Computed values

ordered SnS$_{0.5}$Se$_{0.5}$ (Cm) was studied in PET-MAD-S 1.6 (machine-learned potential), where its mean atomic volume equals 26.8 Å3/atom.